{"compound": "gaseous NBr", "system": "name: nitrogen monobromide", "method": "ωB97X-D3(BJ)", "R_N–Br [Å]": 1.769}